Computed values

* Se1 Te1 Zn2 [No. 160], -1% [0001] uniaxial strain: PBE0@PBE calculated min. direct gap 2.135 eV; vs expt.: unstrained ZnSe0.5Te0.5 (alloy, F-43m): band gap 2.3 eV
* Te1 Zn1, (001) plane strained biaxially by +0.75%: PBEsol calculated min. direct gap 1.165 eV; vs expt.: unstrained Te1 Zn1 (F-43m): band gap 2.26 eV (bulk)
* Al4 As1 P3 [No. 38]: r2SCAN calculated min. direct gap 1.800 eV
* Ba1 O6 Pb1 Ti2 [No. 8], using the BaPbZr<sub>2</sub>O<sub>6</sub> cell parameters: LDA (remark: doubtful: a control may not isolate what it is meant to, or may not be quite as described) calculated min. direct gap 3.240 eV
* Al1 N1, using the GaN cell parameters: LAK calculated min. direct gap 4.312 eV; vs expt.: unstrained Al1 N1 (wurtzite, P63mc): band gap 6.2 eV (298 K)
* Mg2 Na4 S3 Se1 [No. 42], +4.5% [010] uniaxial strain: PBE0@PBE calculated min. direct gap 4.158 eV
* Ag4Cl3Br [P4/mmm]: GFN1-xTB (tight binding) calculated min. direct gap 0.972 eV
* Ba2PCl [R-3m], +3% uniaxial strain along [1-100]: PBE calculated min. direct gap 0.968 eV
* ilmenite CdSnO3 [R-3]: PBEsol+D3 calculated min. direct gap 0.993 eV; vs expt.: band gap 3.07 eV (ilmenite)
* C1 Ge3 Ru4 [No. 146]: HSE06 (remark: doubtful: the step to a band edge, which was taken from another method's bands, may not hold here) calculated min. direct gap 0.686 eV
* In2GaP3 [Imm2]: PBEsol+D3 calculated min. direct gap 0.902 eV
* In2GaAlS6 [P-6m2]: HSE06@PBE calculated min. direct gap 1.033 eV
* Ga1 K1 Se2 [No. 122]: PBEsol calculated min. direct gap 1.730 eV
* Hf2 O8 Si1 Sn1 [No. 119], (001) plane strained biaxially by -1%: PBE0@PBE calculated min. direct gap 6.177 eV
* Mg2CdZnO4 [P3m1], +1% biaxial strain in the (11-20) plane: PBE calculated min. direct gap 0.974 eV
* Ge5 N8 Sn1 [No. 166], (11-20) plane strained biaxially by -2.4%: r²SCAN+rVV10 calculated min. direct gap 1.991 eV